Simulation summary

Calculations on interstitial Ti in Zn4SeS3 [#215] (an ordered alloy) with HSE06 (remark: a lower state may be missing; this method missed its lab check on levels) yield an emission FWHM at 300 K for hole capture in charge state +1 of 0.30 eV.
Calculations on the reaction Co(tmeda)Cl2* + O* → Co(CH3N(CH3)CH2CHN(CH3)CH3)Cl2* + OH* on Co(0001) (tmeda: tetramethylethylenediamine) with harmonic transition-state theory on optB88-vdW//rev-vdW-DF2 (remark: the same calculation in rev-vdW-DF2 missed its lab check on barriers; a bond is so stretched that an adsorbate may be little more than its pieces; the barrier may be far too high, as the path may not begin at the reactant's lowest pose; further bonds break past the saddle) yield a log10 of the site-normalized forward rate constant in s⁻¹ at unit coverages, 200 °C of -12.3, a log10 of the site-normalized forward rate constant in s⁻¹ at unit coverages, 300 °C of -7.5 and a log10 of the site-normalized forward rate constant in s⁻¹ at unit coverages, 400 °C of -4.2.
Calculations on interstitial Ta in 4H-SiC (4H polytype, charge +2, spin 1/2, about Cs symmetry, nucleus: C with 4 Si at 1.86 to 2.06 Å and 1 Ta at 2.19 Å, 2.19 Å from the atom with the most spin, mean of 2 alike) with PBEsol on HSE06 geometries yield an isotropic HFCC for ¹³C of -0.14 MHz, an anisotropic ¹³C HFC A_aniso (A∥ = A_iso + 2A_aniso) of 4.83 MHz and a net unpaired spin inside the atomic Voronoi polyhedron of 0.056 electrons.
With r2SCAN+rVV10, we obtain for one Br atom on free-standing graphene with a single C vacancy whose 3 rim atoms are replaced by N (at the transition state for passing through) (remark: bonds of the sheet break open) a harmonic frequency of the adsorbate's highest mode (frozen substrate) of 314 1/cm, a 2nd highest harmonic vibrational frequency of the guest (sheet fixed) of 270 1/cm and a wavenumber of the guest's 3rd highest vibration in the harmonic approximation (sheet immobilized) of 115 1/cm.
Calculations on Pt migration along the Σ5 (210)[001] symmetric tilt grain boundary in fcc Ir with r2SCAN (remark: this method missed its lab check) yield an activation energy for diffusion along [001] (including any defect formation energy) of 3.06 eV, an activation energy for diffusion along [1-20] (including any defect formation energy) of 3.20 eV, an activation energy in the easiest direction minus the bulk value of -1.09 eV and an activation energy of the triple product sδD_gb minus that of bulk diffusion (easiest direction) of -1.59 eV.
With BEEF-vdW on rev-vdW-DF2 geometries, we obtain for an ordered monolayer of the phosphonic acid C11H25O3P (R-PO(OH)2 → RPO3H* + ½ H2, R = undecyl) on bare (111)-oriented aluminum surface (4.84 molecules per nm², 1 per cell) (remark: not checked against measurements) a φ (uncoated substrate) of 4.32 eV.
With PBEsol ΔSCF on r2SCAN+rVV10 geometries, we obtain for a C atom (bonded to 3 H and C; one of 6 alike) of intact adsorbed Mo(NtBu)2(NMe2)2 on bare (110)-oriented molybdenum surface (coverage 0.65 per nm²) (remark: not checked against measurements; at best metastable, as a reacted form is lower) a core-level C 1s binding-energy shift (relative to C bonded to 3 H and C in gaseous Mo(NtBu)2(NMe2)2, after adding the adsorbate-free surface's work function) of -0.54 eV.
Calculations on Mg-site B in B1 MgO (charge +1, C3v symmetry, atom: the defect's B, with 3 O and 3 Mg as neighbours) with r2SCAN yield a single-atom spring constant k_max along the stiffest direction with all other atoms clamped of 40.7 eV/Å², a middle eigenvalue of the on-site force-constant matrix with all other atoms held fixed of 40.7 eV/Å² and an on-site force constant along the softest direction (all other atoms fixed) of 16.9 eV/Å².
With harmonic transition-state theory on optB88-vdW//rev-vdW-DF2, we obtain for the reaction CH3OH* → CH3* + OH* on Ru(0001) precovered with 1.9 chd per nm² (1.59 nm² cell, chd: 1,3-cyclohexadiene) (remark: the same calculation in rev-vdW-DF2 missed its lab check on clean surfaces' barriers; a structure isn't fully relaxed) a log10 of the forward rate constant in s⁻¹ at 200 °C of 0.0, a log10 of the forward rate constant in s⁻¹ at 300 °C of 2.6, a log10 of the forward rate constant in s⁻¹ at 400 °C of 4.4, a log10 of the reverse rate coefficient in s⁻¹ per surface site at 300 °C, for unit coverages of the reacting species of -4.6 and a log10 of the reactive sticking probability at 300 °C, assuming no blocking by the layer of -7.4.
Calculations on an O atom (bonded to 2 In and 2 Zn; 3.00 Å from the defect) at interstitial H (charge -1; as H on metal; nearest metals In at 1.7 Å, Ga at 1.8 Å, Ga at 2.5 Å, Zn at 3.1 Å and Ga at 3.4 Å) in amorphous indium gallium zinc oxide with an atomic ratio of In:Ga:Zn = 1:2:1 with LAK on r2SCAN geometries (remark: such values missed their lab check; a learned potential made the glass; usually not the lowest form at this charge; includes a lasting rearrangement of the glass) yield a ¹⁷O NMR quadrupolar coupling parameter C_Q of -1.91 MHz.
Calculations on an In atom (bonded to 5 O at 2.05 to 2.34 Å) in amorphous indium gallium zinc oxide with an atomic ratio of In:Ga:Zn = 3:1:1 (defect-free, quenched sample 5) with r2SCAN with semicore states (remark: such values missed their lab check, which had only other elements; a learned potential made the glass) yield a ¹¹⁵In quadrupolar coupling constant C_Q of 276 MHz.
With r2SCAN on r2SCAN+rVV10 geometries, we obtain for a surface O atom (bonded to 2 Hf, and to C of the adsorbate; 0.2 Å above the adsorbate-free surface's top heavy atom; one of 2 alike) beside intact adsorbed CoCp(CO)2 on clean (001) face of HfO2 in the monoclinic phase (coverage 0.95 per nm²) (remark: the surface is metastable, as it has a lower form; a bond of the surface opens) an O Bader charge (ground state) of -1.26 e and a difference between the highest and lowest initial-state O 1s shifts of like atoms of 0.31 eV.
With r2SCAN-D4 on a saddle from the learned potential OrbMol-v2, we obtain for the gas-phase oxidative addition NbHCp2 + SiH4 → NbH2(SiH3)Cp2 (remark: not checked against measurements; DFT didn't confirm this saddle) a relative electronic energy of the TS of elementary step 1 of 2, triplet path, referenced to infinitely separated reactants of 90.6 kJ mol⁻¹ and a relative electronic energy of the TS of elementary step 2 of 2, triplet path, referenced to infinitely separated reactants of 105.8 kJ mol⁻¹.
With HSE06-D3(BJ)//r2SCAN+rVV10, we obtain for the etch step H(g) → H (on the site's neighbour Si), with the surface's Si-Si parted (the first reaction of H• near the Ge-Si back bond of (*Ge)(*Si)(*SiCl)GeCl) on chlorine-passivated Si0.5Ge0.5(100)-2×1 surface with a single Cl bonded to every dimer atom (near the site: one Si that starts bonded to Si at 2.35, Si at 2.37, Si at 2.38 and Ge at 2.41 Å, 1.22 nm² cell) (remark: its k-points omit Γ, so the gap may be too wide; one random arrangement of the alloy) a theoretical HOMO–LUMO gap of the thin slab before the step, including surface states of 1.89 eV, an energy of the highest occupied state of the initial slab, referenced to vacuum of -6.59 eV, a vacuum-referenced lowest unoccupied eigenvalue of the slab prior to the step of -4.70 eV and a theoretical HOMO–LUMO gap of the thin slab with the reaction products adsorbed, including surface states of 1.05 eV.
Calculations on an O atom (bonded to 3 In and 1 Zn; 2.91 Å from the defect) at interstitial H (charge -1; as H on metal; nearest metals In at 1.9 Å, In at 2.0 Å, Zn at 2.9 Å, In at 3.1 Å and In at 3.1 Å) in amorphous In-Zn-O with In:Zn = 2:1 with r2SCAN (remark: such values missed their lab check; a learned potential made the glass; usually not the lowest form at this charge) yield a ¹⁷O NMR quadrupolar coupling parameter C_Q of -2.27 MHz and an EFG tensor asymmetry of 0.61.
With r2SCAN, we obtain for wurtzite GaN with Ca on 16.7% of the cation sites and Zr on 16.7% of the cation sites ((0001) film at -2% biaxial strain, one quasi-random Ga32Ca8Zr8N48 cell) (remark: the same calculation in r2SCAN+rVV10 missed its lab check) an in-plane optical dielectric constant (perpendicular to c) of 5.88 and an electronic contribution-only relative permittivity ε∞,33, 3 ∥ c of 6.05.